Calculated properties

1. KBaRuF6 (I-4): hybrid DFT (HSE06) computed smallest direct gap 2.72 eV